{"compound": "Ba7VO2(O2)7", "space_group": "Cm", "method": "PBE0", "remark": "the magnetic order is undecided", "maximum local magnetic moment [Bohr magnetons]": 0.69, "μ_0M_s [T]": 0.03, "magnetic energy difference ΔE = E_other − E_FM (lowest-energy other order) [meV per magnetic atom]": 0.0}